| formula | symmetry | case | method | remark | result |
|---|---|---|---|---|---|
| WTiGe2Si2(110) | F222 | 4.1 Å thick layer | GGA-PBEsol | - | work function Φ 4.29 eV |
| Mo2S3Se | R3m | Fe substituting for Mo (next to 6 S), 1 in 8 | PBE+D3(BJ) | - | calculated HOMO-LUMO gap 0.072 eV |
| Cr2WP3 | P-6m2 | - | GGA-PBEsol | - | volume 12.7 Å^3/atom |
| Ga2AlAs3 | P2 | Sb substituting for As (next to 2 Al and 2 Ga), 1 in 12 | PET-OMAD-S (machine-learned potential) | - | substitutional energy 0.67 eV |
| ReMoS4 | Cm | two-dimensional structure, 3 monolayers | PBE+D3(BJ) | - | work function Φ 4.41 eV |
| ordered Ge1.5Si1.5N4 | R3 | neutral Si-site vacancy, 28 atoms per supercell | GGA-PBE | doubtful | highest spin moment of any atom 0.264 μB |
| Ga2AlP3 | Imm2 | neutral H interstitial, 30-atom cell, from the pure elements | rSCAN | doubtful: it includes the strain energy of another functional's geometry | defect formation enthalpy ΔHf 2.24 eV |
| L21 Co2MnSi(110) | - | 5.9 Å thick layer | GGA-PBEsol | - | surface energy per unit area 2.48 J/m² |